{"formula": "Al₂B₃N₅", "sg": "Imm2", "case": "-1% (001) biaxial strain", "xc": "GGA-PBEsol", "calculated bandgap energy [eV]": 2.76}
{"formula": "LaNiZnSi", "sg": "R3m", "case": "on the lattice of LaNiZnAl", "xc": "HSE12+SOC", "density of states within about 0.2 eV of the Fermi energy [states/eV per atom]": 0.515, "average Fermi velocity [10⁵ m/s]": 4.963}